{"compound": "reaction Ru(CH2CHCHCH2)(CO)3(g) + 3/8 (CH3)3CNH2(g) → Ru(s) + 11/8 CH2CHCHCH2(g) + 3/8 CH3CCH(g) + 3/2 CO2(g) + 3/8 HCN(g)", "method": "CCSD(T) with measured sublimation enthalpies", "enthalpy of reaction at 298 K [eV]": 1.36}
{"compound": "the reaction MoO2I2(g) → Mo(s) + I2(g) + O2(g)", "method": "ωB97M-V with measured sublimation enthalpies", "remark": "this method missed its lab check", "enthalpy of reaction at 298 K [eV]": 3.91}
{"compound": "reaction Ni(Me-amd)2(g) + H2(g) → Ni(s) + 4 HCN(g) + 4 CH4(g)", "system": "Me-amd: N,N'-dimethylacetamidinate", "method": "CCSD(T) with measured sublimation enthalpies", "enthalpy of reaction at 298 K [eV]": 1.06}
{"compound": "reaction Ir(C2H4)2(acac)(g) → Ir(s) + C2H4(g) + 5/2 C2H2(g) + 2 CO(g) + 3 H2(g)", "system": "acac: acetylacetonate", "method": "ωB97M(2) with measured sublimation enthalpies", "remark": "the same calculation in ωB97M-V missed its lab check", "enthalpy of reaction at 298 K [eV]": 7.51}